When gamma-CuBr is calculated with HSE06 hybrid DFT, the calculated least direct gap is 2.22 eV. In experiments on CuBr (F-43m), the band gap is 2.91 eV (γ, 298 K, direct). When CsAgAu2S2 (C2/m) is calculated with HSE06 hybrid DFT, the calculated least direct gap is 2.69 eV.